Calculated properties

Nb2Pt2InAl (space group Pm); DFT (r2SCAN); mean atomic volume 19 Å³ per atom
intermetallic FeRh₄CuAl₂ (space group P4/mmm); r2SCAN with spin–orbit coupling; magnetocrystalline anisotropy coefficient -0.57 MJ/m³; magnetic anisotropy ΔE -0.38 meV per magnetic atom; net spin magnetization 0.54 T